[HSE06@PBE] orthorhombic ordered W0.75Mo0.25O3 (Pmm2), +1.5% uniaxial strain along [001]: calculated smallest direct gap = 2.007 eV
[r2SCAN+rVV10] trigonal tungsten molybdenum sulfide W2MoS6 (P3m1): calculated band gap = 0.93 eV
[PBEsol] rhombohedral ordered AlP0.5As0.5 (R3m): mean electron effective mass = 0.31 electron masses
[PBEsol] monoclinic SnGe2Si3N8 (Pm), +2.4% biaxial strain in the (001) plane (remark: doubtful): hole mass (harmonic mean over directions) = 1.405 m_e, energy relative to the unstrained cell = 9.347 meV/atom
[PBE+U] orthorhombic strontium indium vanadium oxide Sr2InVO5 (Ima2): lattice constant a = 15.54 Å, lattice constant b = 6.118 Å, lattice constant c = 5.854 Å
[PBEsol] rhombohedral silver telluride Ag4Te3 (R-3m): volume = 23.5 Å³ per atom
[LDA] HfTiO4 (I-4m2), +0.5% biaxial strain in the (110) plane: energy relative to the unstrained cell = 0.316 meV/atom, mean in-plane stress, positive in tension = 1.006 GPa
[HSEsol] MgZn5O6 (P3m1): calculated smallest direct gap = 2.666 eV
[r2SCAN] tetragonal thallium lead copper oxide Tl2Pb2CuO6 (I4/mmm): volume = 14.9 Å³ per atom
[optB88-vdW] TiPt3SSe7 (Pm) (remark: doubtful: it includes the strain energy of another functional's geometry): formation energy = -0.54 eV per atom
[LDA] trigonal Al2AsBi (P3m1): bulk modulus = 58 GPa
[GFN1-xTB (tight binding)] orthorhombic ordered Si0.5Ge0.5 (Imm2): elastic Debye temperature = 335.1 K